Computed values

PbSn5Se6 (C2/m, #12), +3.6% shear deformation between [001] and [010] / PET-OMat-S (machine-learned potential) (remark: without LO-TO splitting) / highest phonon wavenumber at q = 0 (without LO–TO splitting) 137 cm^-1
Y3C (Immm) / HSE (remark: without LO-TO splitting) / highest phonon wavenumber at q = 0 (without LO–TO splitting) 391 cm^-1
Ti2Ag (I4/mmm, #139), uniaxial strain ε = -1% along [100] / GGA-PBEsol (remark: without LO-TO splitting) / highest phonon wavenumber at q = 0 (without LO–TO splitting) 295 cm^-1
scheelite LaNbO4 / MS-B86bl / formation energy per atom -3.1 eV per atom